DFT results

harmonic transition-state theory on rev-vdW-DF2 predicts that N₂H₄(ads) → NH₂NH(ads) + H(ads) on Ru(101̄5) with 1.2 nm⁻² of preadsorbed 2,4-dimethylpentadienyl (1.69 nm² cell, dmpd: 2,4-dimethylpentadienyl) (remark: this method missed its lab check on clean surfaces' barriers; any barrier to entering the layer is left out) has a log10 of the reactive uptake coefficient at 300 °C, excluding site blocking by the layer of 0.0.